formula	space group	case	functional	remark	result
amorphous InGaZnO4 cooled from the melt at 270 K/ps	-	Zn atom (with a share of the trapped electrons; neighbours O at 2.02, 2.04 and 2.19 Å; nearest metal Ga at 2.64 Å; 1.73 Å from the defect) at an O vacancy (charge 0; the missing O was bonded to 1 In, 2 Ga and 1 Zn; nearest metals Ga at 1.5 Å, Zn at 1.7 Å, Ga at 2.4 Å, In at 2.5 Å and In at 3.5 Å)	r²SCAN ΔSCF	not checked against measurements; a learned potential made the glass	Zn 2p binding energy relative to the average for zinc in the defect-free film 0.05 eV
amorphous oxide with a metal composition of In:Ga:Zn = 2:2:1	-	Zn atom (neighbours O at 1.99, 2.01, 2.07, 2.13 and 2.14 Å; nearest metal Ga at 2.88 Å), non-defective cell, melt-quench realization 5	LAK ΔSCF on r²SCAN geometries	not checked against measurements; a learned potential made the glass	Zn 2p binding energy relative to the average for zinc in the defect-free film 0.27 eV
amorphous ternary oxide containing gallium and zinc in a mole ratio of 1 to 5	-	Zn atom (neighbours O at 1.96, 1.97, 1.99 and 2.03 Å; nearest metal Zn at 2.63 Å; 2.59 Å from the defect) at interstitial H (charge +1; as a hydroxyl; nearest metals Zn at 2.4 Å, Zn at 2.6 Å, Zn at 2.6 Å, Zn at 2.6 Å and Zn at 2.7 Å)	r²SCAN ΔSCF	not checked against measurements; a learned potential made the glass; without the cell's charged background, about 0.2 eV higher per unit of positive charge	Zn 2p binding energy relative to the average for zinc in the defect-free film -0.02 eV
amorphous ternary oxide containing indium and zinc in a mole ratio of 1 to 3	-	Zn atom (with a share of the trapped electrons; neighbours O at 1.98, 2.01 and 2.01 Å; nearest metal Zn at 2.45 Å; 2.57 Å from the defect) at interstitial H (charge -1; as a hydroxyl; nearest metals Zn at 2.3 Å, Zn at 2.5 Å, Zn at 2.6 Å, In at 2.7 Å and Zn at 3.0 Å)	r²SCAN ΔSCF	not checked against measurements; a learned potential made the glass; it may ionize in a larger cell; metals trap two of the electrons, and in HSE06 such forms are almost never as stable as charge +1; without the cell's charged background, about 0.2 eV higher per unit of positive charge	Zn 2p binding energy relative to the average for zinc in the defect-free film -0.64 eV
amorphous In-Ga-Zn oxide (In:Ga:Zn = 1:3:6)	-	Zn atom (neighbours O at 1.85, 1.90 and 1.93 Å; nearest metal Ga at 3.18 Å; 2.32 Å from the defect) at an O vacancy (charge +2; the missing O was bonded to 1 In and 2 Zn; nearest metals In at 2.1 Å, Zn at 2.3 Å, Zn at 3.0 Å, Ga at 3.3 Å and Zn at 3.4 Å)	LAK ΔSCF on r²SCAN geometries	not checked against measurements; a learned potential made the glass; without the cell's charged background, about 0.2 eV higher per unit of positive charge	Zn 2p binding energy relative to the average for zinc in the defect-free film 0.67 eV
amorphous Ga-Zn oxide (Ga:Zn = 1:2)	-	Zn atom (neighbours O at 1.82, 1.84 and 2.23 Å; nearest metal Zn at 3.05 Å; 2.23 Å from the defect) at an O vacancy (charge +2; the missing O was bonded to 1 Ga and 3 Zn; nearest metals Ga at 2.1 Å, Zn at 2.2 Å, Zn at 2.4 Å, Zn at 3.1 Å and Zn at 3.1 Å)	HSE06 ΔSCF on r²SCAN geometries	not checked against measurements; a learned potential made the glass; without the cell's charged background, about 0.2 eV higher per unit of positive charge	Zn 2p binding energy relative to the average for zinc in the defect-free film 1.13 eV
amorphous oxide with a metal composition of In:Ga:Zn = 1:3:2	-	Zn atom (neighbours O at 1.94, 1.98 and 2.11 Å; H at 1.63 Å; nearest metal Ga at 3.00 Å; 1.63 Å from the defect) at an O vacancy holding one H (charge -1; as H on metal; the missing O was bonded to 1 In, 1 Ga and 2 Zn; nearest metals Ga at 1.5 Å, Zn at 1.9 Å, Zn at 2.6 Å, In at 2.7 Å and Ga at 3.6 Å)	r²SCAN ΔSCF	not checked against measurements; a learned potential made the glass; it may ionize in a larger cell; metals trap two of the electrons, and in HSE06 such forms are almost never as stable as charge +1; without the cell's charged background, about 0.2 eV higher per unit of positive charge	Zn 2p binding energy relative to the average for zinc in the defect-free film 0.09 eV
amorphous oxide with a metal composition of In:Ga:Zn = 2:1:3	-	Zn atom (neighbours O at 1.93, 2.09 and 2.12 Å; H at 1.62 Å; nearest metal Zn at 2.94 Å; 1.62 Å from the defect) at an O vacancy holding two H (charge 0; as two H on metals; the missing O was bonded to 1 In, 1 Ga and 2 Zn; nearest metals Ga at 1.9 Å, Zn at 2.1 Å, Zn at 2.1 Å, In at 2.4 Å and Zn at 3.3 Å)	HSE06 ΔSCF on r²SCAN geometries	not checked against measurements; a learned potential made the glass	Zn 2p binding energy relative to the average for zinc in the defect-free film 0.65 eV
wurtzite GaN	P63mc	Zn on Ga's site next to a vacancy of N, charge +2, atom: Zn with 3 N at 1.93 to 1.94 Å, part of the defect	PBEsol ΔSCF on r²SCAN geometries	such values missed their lab check, which had only other elements	Zn 2p core-level binding energy shift relative to substitutional Zn on the Ga site in charge state -1 1.97 eV
amorphous InGaZnO4 capped with amorphous SiO2 (model no. 2)	-	Zn atom (bonded to 5 O at 2.03 to 2.21 Å; 6.7 Å into the amorphous InGaZnO4 from the interface) in a stack	r²SCAN ΔSCF on HSE06 geometries	atoms' shifts narrowly missed their lab check; one small model of the interface	Zn 2p BE shift (reference: mean peak position inside the amorphous InGaZnO4 film) 0.07 eV
wurtzite zinc oxide	P6_3mc, no. 186	K substitutional on Zn, charge -1, atom: Zn with 4 O at 1.98 to 2.04 Å, 5.0 Å from the defect	PBEsol ΔSCF on r²SCAN geometries	such values missed their lab check, which had only other elements	Zn 2p core-level binding energy shift from the defect-free crystal -0.41 eV
amorphous In-Ga-Zn oxide (In:Ga:Zn = 5:1:6)	-	Zn atom (neighbours O at 1.95, 1.99, 2.02 and 2.04 Å; nearest metal Ga at 3.11 Å), defect-free, quenched sample 4	LAK ΔSCF on r²SCAN geometries	not checked against measurements; a learned potential made the glass	Zn 2p binding energy relative to the average for zinc in the defect-free film -0.28 eV
amorphous oxide with a metal composition of In:Ga:Zn = 5:1:3	-	Zn atom (neighbours O at 1.93, 1.94 and 2.02 Å; H at 1.65 Å; nearest metal Zn at 2.99 Å; 1.65 Å from the defect) at an O vacancy holding one H (charge -1; as H on metal; the missing O was bonded to 1 Ga and 2 Zn; nearest metals Zn at 2.0 Å, Zn at 2.0 Å, Ga at 2.1 Å, In at 2.6 Å and Ga at 3.3 Å)	r²SCAN ΔSCF	not checked against measurements; a learned potential made the glass; metals trap two of the electrons, and in HSE06 such forms are almost never as stable as charge +1; without the cell's charged background, about 0.2 eV higher per unit of positive charge	Zn 2p binding energy relative to the average for zinc in the defect-free film 0.18 eV
amorphous oxide with a metal composition of In:Ga:Zn = 4:1:1	-	Zn atom (neighbours O at 1.92, 1.95, 2.15 and 2.24 Å; H at 1.91 Å; nearest metal In at 2.76 Å; 1.9 Å from the defect) at an O vacancy holding one H (charge +1; as H on metal; the missing O was bonded to 3 In and 1 Zn; nearest metals Zn at 1.9 Å, In at 2.1 Å, In at 2.2 Å, In at 2.4 Å and In at 3.6 Å)	LAK ΔSCF on r²SCAN geometries	not checked against measurements; a learned potential made the glass; without the cell's charged background, about 0.2 eV higher per unit of positive charge	Zn 2p binding energy relative to the average for zinc in the defect-free film 0.69 eV
amorphous HfO2 on amorphous In3GaZn2O8	-	Zn atom (bonded to 3 O at 1.87 to 2.06 Å and 1 N at 1.94 Å; bonded to the added N; 1.3 Å into the amorphous In3GaZn2O8 from the interface) at N on O's site with added H (charge +2; 1.6 Å into the amorphous In3GaZn2O8 from the interface) in a stack	PBEsol ΔSCF on HSE06 geometries	atoms' shifts narrowly missed their lab check; one small model of the interface; includes a wider rearrangement of the stack; a lower structure may be missing	ΔBE(Zn 2p) vs. the interior mean of defect-free amorphous In3GaZn2O8 -0.13 eV; Zn 2p ΔBE (initial-state part, ref. mean BE inside a-In3GaZn2O8 without the defect) 0.05 eV; ΔBE(Zn 2p), final-state component, w.r.t. avg. BE inside defect-free a-In3GaZn2O8 -0.18 eV
amorphous ternary oxide containing indium and zinc in a mole ratio of 1 to 5	-	Zn atom (with a share of the trapped electrons; neighbours O at 1.96, 2.01 and 2.06 Å; nearest metal Zn at 2.48 Å; 3.6 Å from the defect) at interstitial H (charge -1; as a hydroxyl; nearest metals Zn at 2.4 Å, Zn at 2.5 Å, In at 2.6 Å, Zn at 2.7 Å and In at 2.9 Å)	r²SCAN ΔSCF	not checked against measurements; a learned potential made the glass; it may ionize in a larger cell; metals trap two of the electrons, and in HSE06 such forms are almost never as stable as charge +1; without the cell's charged background, about 0.2 eV higher per unit of positive charge	Zn 2p binding energy relative to the average for zinc in the defect-free film -0.25 eV
amorphous oxide with a metal composition of In:Ga:Zn = 4:2:3	-	Zn atom (neighbours O at 1.93, 1.97, 2.05 and 2.05 Å; nearest metal Ga at 3.16 Å; 2.48 Å from the defect) at interstitial H (charge +1; as a hydroxyl; nearest metals Zn at 2.4 Å, Zn at 2.5 Å, Zn at 2.6 Å, In at 2.8 Å and In at 3.6 Å)	HSE06 ΔSCF on r²SCAN geometries	not checked against measurements; a learned potential made the glass; includes a lasting rearrangement of the glass; without the cell's charged background, about 0.2 eV higher per unit of positive charge	Zn 2p binding energy relative to the average for zinc in the defect-free film 0.25 eV
amorphous oxide with a metal composition of In:Ga:Zn = 3:1:1	-	Zn atom (neighbours O at 1.92, 1.98 and 2.00 Å; H at 1.68 Å; nearest metal In at 2.79 Å; 1.68 Å from the defect) at interstitial H (charge -1; as H on metal; nearest metals Zn at 1.7 Å, In at 1.9 Å, Zn at 2.5 Å, Ga at 3.0 Å and In at 3.1 Å)	LAK ΔSCF on r²SCAN geometries	not checked against measurements; a learned potential made the glass; usually not the lowest form at this charge; without the cell's charged background, about 0.2 eV higher per unit of positive charge	Zn 2p binding energy relative to the average for zinc in the defect-free film 0.17 eV
amorphous oxide with a metal composition of In:Ga:Zn = 1:1:2	-	Zn atom (neighbours O at 1.93, 1.93 and 2.06 Å; H at 1.71 Å; nearest metal Zn at 2.97 Å; 1.71 Å from the defect) at interstitial H (charge -1; as H on metal; nearest metals Zn at 1.7 Å, In at 1.9 Å, Zn at 3.2 Å, Ga at 3.3 Å and Ga at 3.3 Å)	r²SCAN ΔSCF	not checked against measurements; a learned potential made the glass; usually not the lowest form at this charge; without the cell's charged background, about 0.2 eV higher per unit of positive charge	Zn 2p binding energy relative to the average for zinc in the defect-free film -0.07 eV
amorphous oxide with a metal composition of In:Ga:Zn = 1:2:1	-	Zn atom (neighbours O at 1.91, 1.94 and 2.00 Å; H at 1.71 Å; nearest metal Ga at 2.86 Å; 1.71 Å from the defect) at an O vacancy holding two H (charge +2; as one H on metal and a hydroxyl; the missing O was bonded to 1 Ga and 3 Zn; nearest metals Zn at 1.8 Å, Zn at 1.9 Å, Zn at 2.1 Å, Ga at 2.4 Å and In at 3.4 Å)	HSE06 ΔSCF on r²SCAN geometries	not checked against measurements; a learned potential made the glass; without the cell's charged background, about 0.2 eV higher per unit of positive charge	Zn 2p binding energy relative to the average for zinc in the defect-free film 0.41 eV
a-Al2O3 on a-InGaZnO4	-	Zn atom (bonded to 3 O at 1.89 to 2.07 Å and 1 F at 2.09 Å; bonded to the added F; 1.8 Å into the amorphous InGaZnO4 from the interface) at an O vacancy with added F (charge +1; 2.3 Å into the amorphous InGaZnO4 from the interface) in a stack	HSE06 ΔSCF	atoms' shifts narrowly missed their lab check; one small model of the interface	ΔBE(Zn 2p) vs. the interior mean of defect-free amorphous InGaZnO4 0.92 eV
amorphous ternary oxide containing indium and zinc in a mole ratio of 1 to 1	-	Zn atom (with a share of the trapped electrons; neighbours O at 1.97, 2.03 and 2.11 Å; nearest metal In at 2.73 Å; 2.41 Å from the defect) at interstitial H (charge -1; as a hydroxyl; nearest metals Zn at 2.4 Å, Zn at 2.5 Å, In at 2.5 Å, In at 2.6 Å and In at 2.7 Å)	LAK ΔSCF on r²SCAN geometries	not checked against measurements; a learned potential made the glass; it may ionize in a larger cell; metals trap two of the electrons, and in HSE06 such forms are almost never as stable as charge +1; includes a lasting rearrangement of the glass; without the cell's charged background, about 0.2 eV higher per unit of positive charge	Zn 2p binding energy relative to the average for zinc in the defect-free film -0.18 eV